SevenNet-l3i5 (machine-learned potential) gives KNaBiNbO6 in Pmmm a V/N of 14.0 Å³ per atom.
DFT (PBEsol) predicts that In2GeSiO7 in Cm has a cell parameter a of 6.599 Å, a lattice constant b of 8.770 Å, a unit-cell edge length c of 4.848 Å, a theoretical density of 5.352 g/cm^3, a mean NN distance of 1.763 Å and a cell angle beta (conventional cell) of 102.0 degrees.